Simulation summary

CaTiIr2Ge (I-4m2), (100) surface, 8.1 Å film
functional: HSE12s
calculated energy band gap: 0.00 eV

hexagonal ZrO, indium incorporated on the zirconium sublattice (6-fold site), 1 out of 18
functional: r²SCAN
substitutional energy: 4.19 eV

V3WRu2(0 1 0) slab (Cmmm, orthorhombic), d_slab = 19.1 Å
functional: HSEsol
electron work function: 4.93 eV

RaPo(0 0 1) slab (Fm-3m, cubic), d_slab = 14.6 Å
functional: HSE06
γ_surf: 0.23 J m-2

ordered inverse spinel Mg2TiO4, zirconium incorporated on the titanium sublattice, 1 out of 4
functional: LC-ωPBE
calculated largest energy gap near the Fermi level: 10.74 eV
calculated highest occupied to lowest unoccupied eigenvalue gap: 10.74 eV

CaSb7Te6 (R3m, rhombohedral), distant dopant pair
functional: r²SCAN
calculated highest occupied to lowest unoccupied eigenvalue gap: 0.000 eV

KAuCl4(0 0 1) slab (P2_1/c, monoclinic), d_slab = 6.0 Å
functional: PET-OMat-S (machine-learned potential)
γ_surf: 0.05 J m-2

YRhAu2 (I4/mmm, tetragonal), neutral rhodium self-interstitial, pure-element reservoirs, 36-atom supercell
functional: r²SCAN
E_form: 3.43 eV

Ta2Mo (P4/nmm, tetragonal)
functional: EAM (force field)
B0: 212 GPa

Sc4ZrRu5(1 1 0) slab (P4/mmm, tetragonal), d_slab = 4.5 Å
functional: HSE06
remark: doubtful: it includes the strain energy of another functional's geometry
γ_surf: 2.17 J m-2

GdPt2In, (10-10) film, about 8 Å thick, with lanthanum in place of the outermost gadolinium
functional: HSE06
magnetic moment: 0.90 μ_B/atom

W3P (C2, monoclinic), tellurium incorporated on the phosphorus sublattice, 1 out of 8
functional: LDA
remark: doubtful: it includes the strain energy of another functional's geometry
substitutional energy: 4.65 eV

NbNi2Al (P6_3/mmc, hexagonal), gallium incorporated on the aluminum sublattice, 1 out of 8
functional: PBEsol
density of states N(E) averaged over approximately EF ± 0.4 eV: 0.575 states/eV per atom

ZrPdSn(11-20) slab (P6_3/mmc, hexagonal), d_slab = 9.3 Å
functional: HSE06
calculated energy band gap: 0.00 eV

cinnabar-type HgSe (P3_221, trigonal)
functional: HSEsol
calculated largest energy gap near the Fermi level: 1.401 eV
calculated highest occupied to lowest unoccupied eigenvalue gap: 1.401 eV
observed: HgSe (F-43m): band gap = 0.0 eV (zero-gap material)

Pb3S2Se (Cm, monoclinic), neutral selenium vacancy (site 2 of 2), pure-element reservoirs, 36-atom supercell
functional: PET-OMAD-S (machine-learned potential)
E_form: 2.00 eV